First-principles data

| crystal | space group | case | functional | average nearest-neighbour interatomic distance [angstrom] | slab thickness d between the centres of the outermost atoms [angstrom] | minimum atomic pair distance r_min [angstrom] |
|---|---|---|---|---|---|---|
| PbClI | P4/nmm | (100) surface, 9.5 Å film | r²SCAN | 2.885 | 8.339 | 2.709 |
| NiRb3O2 | P42/mnm | (100) facet, 12.5 Å slab | r²SCAN | 2.202 | 10.09 | 1.706 |
| GaZn2Hf2 | P4/mbm | (100) facet, 6.4 Å slab | r²SCAN | 2.601 | 5.320 | 2.485 |
| barium chromate | Pnma | (100) facet, 13.5 Å slab | HSE | 1.800 | 11.87 | 1.600 |